Calculated properties

Ti₃FeAl₃Si₂ (P31m), As replacing Si, substituted fraction x = 1/6 / PBEsol / near-Fermi-level density of states (DOS, window half-width ≈ 0.4 eV): 0.776 states/eV per atom